1. CsFeH3CP2O10 [P21/c]: r²SCAN+U+rVV10 largest spin magnetic moment in an atom-centered sphere 4.01 μ_B, total energy of the lowest non-AM ordering minus that of the lowest AM ordering -12 meV per magnetic atom
2. CaLa3Ru [Pm-3m, No. 221]: r2SCAN meta-GGA shear modulus G 16.6 GPa, Young's modulus E 43.5 GPa, Poisson's ratio 0.32, density 5.12 g/cm^3, bulk modulus under hydrostatic loading 39.3 GPa, elastic anisotropy (universal index) 0.01
3. Ba2HgBr6 [P2_1/c, No. 14]: r²SCAN+rVV10 mean Bader basin volume V_Bader of Ba 26.9 Å³, mean Bader basin volume V_Bader of Hg 21.0 Å³, mean Bader basin volume V_Bader of Br 36.9 Å³
4. La2RhPd3Al4 [P-4m2, No. 115]: r2SCAN meta-GGA spectral width of the hyperbolic regime 0.00 eV, average imaginary part of the interband relative permittivity (800–2500 nm) 42
5. LiTeI4 [Cccm]: r²SCAN+rVV10 absorption cross section per particle volume (C_abs/V) for a small sphere immersed in water, 400 to 700 nm 42 μm²/μm³, absorption cross section per particle volume (C_abs/V) for a small sphere immersed in water, 700 to 1350 nm 8.3 μm²/μm³
6. Ba8Pt3S [R-3m, No. 166]: r²SCAN+rVV10 C11 34.7 GPa, C12 13.5 GPa, C13 8.9 GPa, C33 21.9 GPa, C44 3.3 GPa, C14 1.4 GPa
7. OsF7 [P-1, No. 2]: r²SCAN+rVV10 average QTAIM charge of Os 3.23 e, average QTAIM charge of F -0.46 e
8. Na15Sn4 [I-43d, No. 220]: HSE06 hybrid DFT theoretical electronic band gap 0.00 eV